First-principles data

With r²SCAN+D3(BJ), we obtain for Cu4TaNb3O12 [C2, no. 5] an energy relative to the composition-weighted average of CuNbO3 and CuTaO3 in their C2/m forms of -1.819 meV per atom.